DFT results

| Crystal | Symmetry | System | Theory | Remark | Result |
|---|---|---|---|---|---|
| GeSi₁₁C₁₂ | P4̄m2, no. 115 | carriers: electrons | hybrid DFT (HSE06) | - | least vertical distance from the electrons' band to the next, near its edge, in HSE06, up to 5 eV 0.00 eV |
| Ta2WMo3N2 | P4mm | spin-orbit: if heavy | the Boltzmann equation for a metal (on r2SCAN's electron-phonon coupling, with PBEsol's spin-orbit correction) | - | phonon-limited resistivity at 300 K in r2SCAN, with any correction for spin-orbit coupling 13.64 μΩ cm; phonon-limited resistivity at 300 K along the best direction 9.67 μΩ cm; ratio of the highest to the lowest resistivity by direction 7.90; mean free path of electrons at 300 K in r2SCAN, with any correction for spin-orbit coupling 18.9 nm; Drude lifetime of the electrons at 300 K in r2SCAN, with any correction for spin-orbit coupling 16.9 fs; resistivity at 300 K of a square wire 8 nm wide in r2SCAN, with any correction for spin-orbit coupling 28.2 μΩ cm |
| CdAs₂ | I4₁22, no. 98 | - | hybrid DFT (HSE06) | - | calculated least direct gap 1.50 eV |
| CrPd2 | Immm | - | DFT (r2SCAN) | - | largest atomic moment 3.31 μB; magnetisation 0.00 T; size of the spin polarisation at Fermi level 0.00 %; lead of parallel spins over the best other order -322 meV per magnetic atom |
| (101̄)-oriented Ta₃SeS₈ surface | P2₁/m, no. 11 | - | r2SCAN+rVV10 | perhaps lowered by a distortion | surface energy 0.2 J/m² |
| Sc₃GeO | Pm3̄m, no. 221 | - | DFT (r2SCAN) | - | energy of formation -1.6 eV per atom |
| MoOF4 | P4/n | - | G0W0@r2SCAN (with r2SCAN's spin-orbit coupling added) | - | calculated least direct gap by G0W0 with spin-orbit coupling 7.30 eV; calculated excess of the least direct gap over the band gap by G0W0 with spin-orbit coupling 0.00 eV |
| ordered Mg₀.₅Hg₀.₅Te | R3m, no. 160 | - | r2SCAN+rVV10 | - | energy of formation -0.6 eV per atom |